r²SCAN gives an O atom (bonded to 1 In and 2 Ga; 2.63 Å from the defect) at interstitial H (charge -1; as H on metal; nearest metals Zn at 1.6 Å, Zn at 1.8 Å, Ga at 2.6 Å, Zn at 2.7 Å and In at 3.2 Å) in amorphous InGaZnO4 (remark: such values missed their lab check; a learned potential made the glass; usually not the lowest form at this charge) a C_Q (e²qQ/h) of ¹⁷O of 6.37 MHz and an asymmetry η_Q of the quadrupole coupling tensor of 0.47.